First-principles data

reaction Ru(Me-amd)2* + H* → Ru(Me-amd)* + HMe-amd* on Ru(10-11), HMe-amd: N,N'-dimethylacetamidine, Me-amd: N,N'-dimethylacetamidinate; optB88-vdW//rev-vdW-DF2 (remark: this method puts whole depositions too far uphill); energy change of the surface reaction, each species adsorbed on its own 0.47 eV
reaction MoO(OH)F$_2$* + H* → MoOF$_2$* + H$_2$O* on the Mo(110) surface; r2SCAN+rVV10//rev-vdW-DF2 (remark: this method puts whole depositions too far uphill); energy change of the surface reaction, each species adsorbed on its own 1.26 eV